## IGZO (InGaZnO$_4$) (space group #160), silicon dopant on a gallium site ($\mathrm{Si_{Ga}}$), Si doping level: 25%
PBE results
calculated max. energy gap near E$_F$: 1.088 eV
calculated ε(lowest unoccupied) − ε(highest occupied): 0.000 eV
expt.: undoped InGaZnO4 (R-3m): band gap = 3.5 eV (single crystal)

## 4H-silicon carbide (space group #186), neutral carbon monovacancy ($\mathrm{V_{C}}$) (site 2 of 2), supercell of 72 atoms
PBE results
average outward movement of the atoms coordinating the defect site: -0.019 Å
largest host-atom relaxation distance: 0.036 Å

## Si$_8$Ti$_3$W (space group #5), nickel dopant on a silicon site ($\mathrm{Ni_{Si}}$) (next to 2 Si and 4 Ti), on 1 of 24 sublattice sites
PBE results
electronic DOS in a window of about ±0.4 eV centered on the Fermi energy: 0.342 states/eV per atom

## AsCr$_2$Sb (100) surface (space group #31), film thickness 7.3 Å
LDA results
net magnetic moment μ: 1.42 μB/atom